DFT results

At the HSE06 level, the (010) surface of Hg1 S2 Te3 Zn4 (Cm, no. 8) (t_film = 6.2 Å) shows a mean NN distance of 2.425 Å, a distance between the top and bottom atomic planes of the slab of 4.944 Å and a shortest interatomic distance d_min of 2.278 Å.